First-principles data

a C dangling bond (backed by three Si) near the interface of Al2O3 on 4H-SiC(0001), 1.0 Å into the 4H-SiC from interface 2, the C face, (000-1), of 4H-SiC against Al2O3, total charge +1, reaction: C-H → bare C + H in a nearby bond by HSE06 hybrid DFT (remark: one path at one site in one model; the products have a lower arrangement; this method missed its lab check) → energy of the final state relative to the neutral passivated site alone and a hole at the valence edge of 4H-SiC 0.83 eV